1. bare RuAl(110), surface Al atom (bonded to 6 Ru and Al, and to F of the adsorbate; 0.2 Å above the adsorbate-free surface's top heavy atom; one of 2 alike) beside intact adsorbed MoF6, coverage 1.00 per nm²: RPBE ΔSCF on r²SCAN+rVV10 geometries (remark: its lab check passed, but had no case like this; partly dissociated, with a bond stretched by over 18%; its calibration, in a metal, may not carry over; at best metastable, as a reacted form is lower) core-level Al 2p3/2 binding energy (from the Fermi level, calibrated to one measured line) 72.41 eV
2. the gas-phase reaction Cr(hfac)3 + H2O → Cr(OH)(hfac)2 + Hhfac, hfac: hexafluoroacetylacetonato: transition-state theory on r²SCAN-D4//PBE0-D3(BJ) (remark: not checked against measurements; the saddle lies below the separated products; the barrier from the reactants' complex may be much higher) log10 of the rate per molecule in s⁻¹ under 100 Pa of the co-reactant (200 °C) -8.2, log10 of the rate per molecule in s⁻¹ under 100 Pa of the co-reactant (300 °C) -6.2, log10 of the rate per molecule in s⁻¹ under 100 Pa of the co-reactant (400 °C) -4.9
3. amorphous indium-zinc oxide (1:1 In:Zn), In atom (bonded to 5 O; 3.89 Å from the defect) at interstitial H (charge -1; as a hydroxyl; nearest metals In at 2.6 Å, In at 2.7 Å, In at 2.7 Å, Zn at 2.9 Å and Zn at 3.1 Å): HSE06 on r²SCAN geometries (remark: such values missed their lab check, which had only other elements; a learned potential made the glass; metals trap two of the electrons, and in HSE06 such forms are almost never as stable as charge +1; includes a lasting rearrangement of the glass) quadrupole coupling C_Q of ¹¹⁵In -245 MHz
4. Ti2 cluster on W(110), energetically preferred flat adsorption geometry: r²SCAN+rVV10 shortest Ti-Ti distance within the cluster 2.99 Å, shortest distance to a surface W atom 2.54 Å, net Bader charge on the cluster 1.54 e, net Hirshfeld spin moment on the cluster 0.0 μB, adhesion energy against the free cluster frozen in this shape (positive if bound) 9.14 eV
5. amorphous SiO2 film on amorphous InGaZnO4, added N atom (bonded to 1 Si at 1.69 Å, 1 Ga at 1.90 Å and 1 In at 2.09 Å; 0.9 Å into the amorphous InGaZnO4 from the interface) at an O vacancy with added N (charge -1; 0.9 Å into the amorphous InGaZnO4 from the interface) in a stack: HSE06 ΔSCF (remark: atoms' shifts narrowly missed their lab check; one small model of the interface) core-level N 1s binding energy (from the valence band maximum of amorphous InGaZnO4, calibrated to one measured line) 393.00 eV
6. gas-phase dissociative ionization e⁻ + AsHPh → AsH⁺ + Ph + 2 e⁻: r²SCAN-D4//ωB97X-D3(BJ) (remark: not checked against measurements) thermochemical threshold energy at 0 K 12.76 eV
7. 4H-silicon carbide, Fe in an interstitial position (Fe_i), 4H polytype, charge +1, spin 3/2, about C3v symmetry, nucleus: Si with 4 C at 1.81 to 2.01 Å and 1 Fe at 2.15 Å, 2.15 Å from the atom with the most spin, mean of 3 alike: DD-PBE0 on HSE06 geometries net spin on the atom (in its Voronoi cell) 0.014 electrons
8. Pd5TlP in P4/mmm, r2SCAN structure: r²SCAN + Boltzmann transport with a constant mean free path (remark: this method missed its lab check; the mean Hall coefficient's sign depends on the scattering that is assumed; the bands' parts of the mean Hall coefficient nearly cancel, so unequal scattering could change even its sign) ordinary weak-field Hall coefficient at 295 K (negative if electron-like) (field along a) -3.64 ×10⁻¹⁰ m³/C, ordinary weak-field Hall coefficient at 295 K (negative if electron-like) (field along c) 6.03 ×10⁻¹⁰ m³/C, ordinary weak-field Hall coefficient at 295 K (negative if electron-like) (averaged over directions) -0.417 ×10⁻¹⁰ m³/C
9. ScF3(100) at its fivefold site, ligand transfer F* + Si(CH3)4 → CH3* + SiF(CH3)3, which hands CH3 to a top Sc atom (originally bonded to 5 F), 1.62 nm² supercell: rev-vdW-DF2//r²SCAN+rVV10 (remark: r2SCAN+rVV10 missed its lab check on barriers; the product has a lower form) overall barrier (largest rise from any state to a later one, desorption included) 2.31 eV
10. β-silicon nitride, Mg-on-Si substitution (MgSi), charge 0, spin 1, about Cs symmetry, nucleus: N with 2 Si at 1.73 Å and 1 Mg at 2.02 Å, 3.09 Å from the atom with the most spin: PBEsol on HSE06 geometries isotropic ¹⁴N hyperfine coupling a 4.01 MHz, axial ¹⁴N hyperfine coupling b (A∥ = a + 2b) 8.84 MHz, quadrupole coupling eQVzz/h of ¹⁴N 1.63 MHz, net spin on the atom (in its Voronoi cell) 0.379 electrons
11. bare amorphous InGaZnO4, C atom (bonded to 3 H and N; one of 8 alike) of intact adsorbed Zr(NMe2)4, coverage 0.86 per nm²: r²SCAN ΔSCF on r²SCAN+rVV10 geometries (remark: its lab check passed, but had no case like this; one small patch, and a learned potential made the glass; partly dissociated, with a bond stretched by over 18%) core-level C 1s binding energy (from the vacuum level of the adsorbate-free surface, calibrated to one measured line) 291.27 eV
12. isolated neutral Al–Xe atom pair, lowest-energy state found, with respect to the isolated atoms: scalar-relativistic r²SCAN (remark: not checked against measurements) interaction energy (1.2 Å apart) 67.84 eV, interaction energy (1.3 Å apart) 49.15 eV, interaction energy (1.4 Å apart) 35.51 eV, interaction energy (1.5 Å apart) 25.52 eV, interaction energy (1.6 Å apart) 18.25 eV, interaction energy (1.8 Å apart) 9.293 eV